Calculated properties

Compound & Space group & Functional & Result \\
\hline
alpha-beryllium dichloride & No. 72 & r2SCAN+rVV10 & mean Bader basin volume (Be) 1.8 Å³; mean Bader basin volume (Cl) 31.6 Å³ \\
Sc2TaWC4 & P2/m & DFT (r2SCAN) & mean Bader basin volume (Sc) 8.8 Å³; mean Bader basin volume (Ta) 10.7 Å³; mean Bader basin volume (W) 11.5 Å³; mean Bader basin volume (C) 12.8 Å³ \\